Computed values

We ran r²SCAN on a neutral missing O atom (next to 3 Li, 1 Mg and 2 Ru) in Li2MgRuO4 [P2/m] (relative to the pure elements, supercell of 32 atoms) and found that its E_f is 3.9 eV.

We ran r²SCAN on a neutral interstitial N atom in ZrCoGa2 [Cmcm] (32-atom supercell) and found that its electronic DOS in a window of about ±0.4 eV centered on the Fermi energy is 0.494 states/eV per atom.

When substitutional B on the C site (site 3 of 3) in TaNb5C6 [R32] (sublattice concentration 1/12) is calculated with r²SCAN, the electronic DOS in a window of about ±0.4 eV centered on the Fermi energy is 0.400 states/eV per atom.

When TiTa4Mn5 [P4/mmm] is calculated with r²SCAN, the compression modulus is 239 GPa.

We ran HSE06 on the (010) surface of HfNbTi2C4 [Cm] (thickness t = 6.3 Å) and found that its workfunction is 3.3 eV.

When substitutional Pb on the Mn site in Ac2MnNiO6 [C2/m] (sublattice concentration 1/4) is calculated with r²SCAN, the net spin magnetic moment per cell is 17 μ_B and the highest spin magnetic moment among all atomic sites is 2.828 μ_B.

When the (100) surface of HfRhNiZn [I-4m2] (thickness t = 10.1 Å) is calculated with TASK, the electronic DOS in a window of about ±0.2 eV centered on the Fermi energy is 0.504 states/eV per atom.

When the (110) surface of Ag4Cu [I4/m] (thickness t = 13.4 Å) is calculated with HSE06, the workfunction is 4.0 eV.

We ran HSE03 on TaTe2H [R3m] and found that its theoretical widest DOS gap near the Fermi level EF is 1.636 eV and its theoretical ε(lowest unoccupied) − ε(highest occupied) is 1.636 eV.

When the (101) surface of MnIr2Al3 [P4/mmm] (thickness t = 11.2 Å) is calculated with r²SCAN, the electronic DOS in a window of about ±0.2 eV centered on the Fermi energy is 0.349 states/eV per atom, the spin polarization near EF is -24.54 % and the highest spin magnetic moment among all atomic sites is 3.850 μ_B.

We ran GGA-PBEsol on the (110) surface of Cs4KAu5 [P4/mmm] (11.7 Å film) and found that its conduction band minimum below the vacuum level is 2.5 eV.

We ran GGA-PBEsol on the (010) surface of HoH2O2Cl [P21/m] (thickness t = 3.6 Å) and found that its highest spin magnetic moment among all atomic sites is 3.840 μ_B.

When the (100) surface of BaCaZnP2 [Cmc21] (8.3 Å film) is calculated with r2SCAN+rVV10, the conduction band minimum below the vacuum level is 2.4 eV.

When Cd substituting for Al (12-fold site) in CoAg2Al2 [I4mm] (1 in 10) is calculated with r²SCAN, the electronic DOS in a window of about ±0.4 eV centered on the Fermi energy is 0.377 states/eV per atom, the spin polarization near EF is -20.92 % and the highest spin magnetic moment among all atomic sites is 1.232 μ_B.

When a (11-20)-oriented slab of PtFeO2 (approximately 8 Å thick, indexed in the ordered unit cell, with Co on the outermost Fe sites) is calculated with HSE03 (remark: doubtful: this k-mesh is coarse for a metal), the workfunction is 4.7 eV.

When AuAg4Ga [Amm2] is calculated with optB88-vdW, the electronic DOS in a window of about ±0.4 eV centered on the Fermi energy is 0.272 states/eV per atom.

When Mg substituting for Ca (15-fold site) in Ca2Ni12P7 [P-6] (1 in 4) is calculated with PET-MAD-S 1.6 (machine-learned potential), the energy of substitution is 1.4 eV.

When a neutral Se-on-In antisite defect (site 7 of 8) in a sheet of ordered InTe0.25Se0.375S0.375 (32-atom supercell) is calculated with r²SCAN, the net spin magnetic moment per cell is 1 μ_B and the highest spin magnetic moment among all atomic sites is 0.335 μ_B.

When GaAlSb2 [I-42d] is calculated with PET-OMAD-S+D3(BJ) (machine-learned potential), the compression modulus is 55 GPa.

When MgScZr2C [P4/mmm] is calculated with HSE06, the electronic DOS in a window of about ±0.4 eV centered on the Fermi energy is 0.411 states/eV per atom.

We ran PET-OMAD-S (machine-learned potential) on ordered Hf0.75Ti0.25TaSi [Amm2] and found that its polycrystalline shear wave velocity is 2.026 km s⁻¹ and its elastic-constant Debye temperature TD is 263.5 K.

We ran HSE06 on a (100)-oriented slab of CsCdAs (approximately 9 Å thick, indexed in the ordered unit cell, with Bi on the outermost As sites) and found that its conduction band minimum below the vacuum level is 2.4 eV.

We ran GGA-PBEsol on the (11-20) surface of BaMgAuAg [R3m] (thickness t = 9.5 Å) and found that its workfunction is 3.3 eV.

When the (311) surface of CaF2 [Fm-3m] (8.2 Å film) is calculated with HSE06, the theoretical bandgap energy is 7.3 eV. When bulk CaF2 (Fm-3m) is measured, the band gap is 11.6 eV.

When AlBiO4 [Cmmm] is calculated with MACE-MPA-0 (machine-learned potential), the volume is 12 Å3/atom.

We ran r²SCAN on HfZrMoGe2 [Cmmm] and found that its avg. distance from Zr to its 6 NNs is 2.782 Å.

When ordered Zr2Al0.75In0.25 [Imm2] is calculated with GGA-PBEsol, the compression modulus is 110 GPa.

We ran GGA-PBEsol on the (100) surface of BaIr2In5 [Immm] (thickness t = 8.7 Å) and found that its surface energy is 1.0 J/m2.

When the (100) surface of TaFe2Pt [I-4m2] (thickness t = 7.4 Å) is calculated with r²SCAN, the workfunction is 4.6 eV.

When Cs4IrS3O [P1] is calculated with GGA-PBEsol (remark: not the ground state), the volume is 31 Å3/atom.

We ran r²SCAN on ordered Ta0.5Nb0.5W [P4/mmm] and found that its electronic DOS in a window of about ±0.4 eV centered on the Fermi energy is 0.742 states/eV per atom.

When substitutional Si on the Ge site in SrCuPtGe2 [I-4m2] (sublattice concentration 1/10) is calculated with r²SCAN, the cell parameter a is 4.318 Å, the c-axis length is 10.28 Å, the average distance from the dopant site to its 5 nearest neighbors is 2.410 Å and the ΔV_atom/V_atom is -0.602 %.